Calculated properties

crystal, symmetry, functional, remark, energy of mixing from InGeGaTe3 and InGeGaSe3 in the I4mm structure [meV/atom]
In2Ge2Ga2Te5Se, Amm2, DFT (PBEsol), doubtful: the cell and its end members may not have kept one structure, 14.16